Computed values

| Crystal | Space group | Case | Functional | Result |
|---|---|---|---|---|
| Au3In | P-3m1 | - | rVV10 | ⟨vF⟩ 9.638 10⁵ m/s |
| TiHfCN | R3m | - | DFT (PBEsol) | electronic density of states near the Fermi level (within about 0.2 eV) 0.304 states/eV per atom; ⟨vF⟩ 6.516 10⁵ m/s |
| B2CS | R3m | at 3 GPa | HSE06@PBE | computed Eg 1.86 eV |
| γ-MoC | P-6m2 | - | DFT (PBE) | atomic volume 10.4 Å³/atom |